Computed values

r²SCAN+U+rVV10 run on Fr₃Mn₂Br₇ [I4/mmm, #139] finished: E_form = -1.7 eV/atom
DFT-r2SCAN run on Tl₃BiF₆ [C2/m, #12] finished: shortest Bi–F distance = 2.26 angstrom, shortest Tl–F distance = 2.70 angstrom